Compound, Case, Method, Remark, Result
an isolated pair of neutral N and Kr atoms, "lowest electronic state found, relative to the separate atoms", scalar-relativistic CCSD(T), not checked against measurements, interaction potential at an internuclear distance of 1.6 Å 4.282 eV; interaction potential at an internuclear distance of 1.8 Å 3.103 eV; interaction potential at an internuclear distance of 2 Å 2.258 eV; interaction potential at an internuclear distance of 2.2 Å 1.216 eV; interaction potential at an internuclear distance of 2.4 Å 0.625 eV; interaction potential at an internuclear distance of 2.6 Å 0.306 eV
single gas-phase pair of neutral He and N atoms, "lowest electronic state found, relative to the separate atoms", scalar-relativistic LDA, not checked against measurements, interaction potential at an internuclear distance of 2 Å 0.133 eV; interaction potential at an internuclear distance of 2.2 Å 0.034 eV; interaction potential at an internuclear distance of 2.4 Å -0.003 eV; interaction potential at an internuclear distance of 2.6 Å -0.015 eV
an isolated pair of neutral F and Cl atoms, "lowest electronic state found, relative to the separate atoms", scalar-relativistic MP2, not checked against measurements, interaction potential at an internuclear distance of 1.4 Å -1.700 eV; interaction potential at an internuclear distance of 1.5 Å -2.562 eV
single gas-phase pair of neutral V and Zr atoms, "lowest electronic state found, relative to the separate atoms", scalar-relativistic r2SCAN, not checked against measurements, interaction potential at an internuclear distance of 0.25 Å 9561.3 eV; interaction potential at an internuclear distance of 0.3 Å 6345.1 eV; interaction potential at an internuclear distance of 0.35 Å 4278.7 eV; interaction potential at an internuclear distance of 0.4 Å 2949.5 eV; interaction potential at an internuclear distance of 0.45 Å 2113.9 eV; interaction potential at an internuclear distance of 0.5 Å 1554.1 eV
single gas-phase pair of neutral Mg and Cl atoms, "lowest electronic state found, relative to the separate atoms", scalar-relativistic CCSD(T), not checked against measurements, interaction potential at an internuclear distance of 0.9 Å 81.28 eV; interaction potential at an internuclear distance of 1 Å 56.56 eV; interaction potential at an internuclear distance of 1.1 Å 39.62 eV; interaction potential at an internuclear distance of 1.2 Å 26.99 eV; interaction potential at an internuclear distance of 1.3 Å 17.40 eV; interaction potential at an internuclear distance of 1.4 Å 10.39 eV
single gas-phase pair of neutral Be and Xe atoms, "lowest electronic state found, relative to the separate atoms", scalar-relativistic ωB97M-V, not checked against measurements, interaction potential at an internuclear distance of 0.4 Å 896.1 eV; interaction potential at an internuclear distance of 0.45 Å 672.0 eV; interaction potential at an internuclear distance of 0.5 Å 512.6 eV; interaction potential at an internuclear distance of 0.6 Å 307.7 eV; interaction potential at an internuclear distance of 0.7 Å 191.7 eV; interaction potential at an internuclear distance of 0.8 Å 125.5 eV
an isolated pair of neutral C and Sr atoms, "lowest electronic state found, relative to the separate atoms", scalar-relativistic Hartree-Fock, not checked against measurements, interaction potential at an internuclear distance of 0.125 Å 10668.6 eV; interaction potential at an internuclear distance of 0.15 Å 7693.8 eV; interaction potential at an internuclear distance of 0.2 Å 4463.8 eV; interaction potential at an internuclear distance of 0.25 Å 2895.3 eV; interaction potential at an internuclear distance of 0.3 Å 1968.8 eV; interaction potential at an internuclear distance of 0.35 Å 1356.6 eV
single gas-phase pair of neutral O and Tc atoms, "lowest electronic state found, relative to the separate atoms", scalar-relativistic LDA, not checked against measurements, interaction potential at an internuclear distance of 0.45 Å 931.7 eV; interaction potential at an internuclear distance of 0.5 Å 690.5 eV; interaction potential at an internuclear distance of 0.6 Å 380.8 eV; interaction potential at an internuclear distance of 0.7 Å 205.1 eV; interaction potential at an internuclear distance of 0.8 Å 109.8 eV; interaction potential at an internuclear distance of 0.9 Å 58.23 eV
single gas-phase pair of neutral Cl and Ba atoms, "lowest electronic state found, relative to the separate atoms", scalar-relativistic PBE0, not checked against measurements, interaction potential at an internuclear distance of 1.2 Å 82.63 eV; interaction potential at an internuclear distance of 1.3 Å 56.22 eV; interaction potential at an internuclear distance of 1.4 Å 38.06 eV; interaction potential at an internuclear distance of 1.5 Å 25.27 eV; interaction potential at an internuclear distance of 1.6 Å 16.27 eV; interaction potential at an internuclear distance of 1.8 Å 5.305 eV
single gas-phase pair of neutral Br and Sn atoms, "lowest electronic state found, relative to the separate atoms", scalar-relativistic CCSD(T), not checked against measurements, interaction potential at an internuclear distance of 0.4 Å 5009.3 eV; interaction potential at an internuclear distance of 0.45 Å 3524.0 eV; interaction potential at an internuclear distance of 0.5 Å 2549.5 eV; interaction potential at an internuclear distance of 0.6 Å 1447.3 eV; interaction potential at an internuclear distance of 0.7 Å 875.0 eV; interaction potential at an internuclear distance of 0.8 Å 535.0 eV
an isolated pair of neutral Fe and Co atoms, "lowest electronic state found, relative to the separate atoms", scalar-relativistic Hartree-Fock, not checked against measurements, interaction potential at an internuclear distance of 2 Å 2.819 eV
single gas-phase pair of neutral Kr and Hg atoms, "lowest electronic state found, relative to the separate atoms", scalar-relativistic Hartree-Fock, not checked against measurements, interaction potential at an internuclear distance of 1.4 Å 50.36 eV; interaction potential at an internuclear distance of 1.5 Å 35.08 eV; interaction potential at an internuclear distance of 1.6 Å 24.75 eV; interaction potential at an internuclear distance of 1.8 Å 12.80 eV; interaction potential at an internuclear distance of 2 Å 6.972 eV; interaction potential at an internuclear distance of 2.2 Å 3.964 eV
an isolated pair of neutral Se and I atoms, "lowest electronic state found, relative to the separate atoms", scalar-relativistic PBE0, not checked against measurements, interaction potential at an internuclear distance of 1.3 Å 64.52 eV; interaction potential at an internuclear distance of 1.4 Å 43.00 eV; interaction potential at an internuclear distance of 1.5 Å 28.02 eV; interaction potential at an internuclear distance of 1.6 Å 17.64 eV; interaction potential at an internuclear distance of 1.8 Å 5.680 eV; interaction potential at an internuclear distance of 2 Å 0.354 eV
an isolated pair of neutral Ga and Tc atoms, "lowest electronic state found, relative to the separate atoms", scalar-relativistic ωB97M-V, not checked against measurements, interaction potential at an internuclear distance of 1.3 Å 37.63 eV; interaction potential at an internuclear distance of 1.4 Å 24.00 eV; interaction potential at an internuclear distance of 1.5 Å 14.96 eV; interaction potential at an internuclear distance of 1.6 Å 8.748 eV; interaction potential at an internuclear distance of 1.8 Å 2.387 eV; interaction potential at an internuclear distance of 2 Å -0.332 eV
single gas-phase pair of neutral Ne and Ba atoms, "lowest electronic state found, relative to the separate atoms", scalar-relativistic CCSD(T), not checked against measurements; the basis may hold a barely bound electron too tightly, interaction potential at an internuclear distance of 0.35 Å 2800.8 eV
single gas-phase pair of neutral Na and Zn atoms, "lowest electronic state found, relative to the separate atoms", scalar-relativistic CCSD(T), not checked against measurements, interaction potential at an internuclear distance of 1 Å 54.10 eV; interaction potential at an internuclear distance of 1.1 Å 34.38 eV; interaction potential at an internuclear distance of 1.2 Å 22.66 eV; interaction potential at an internuclear distance of 1.3 Å 15.53 eV; interaction potential at an internuclear distance of 1.4 Å 11.04 eV; interaction potential at an internuclear distance of 1.5 Å 8.035 eV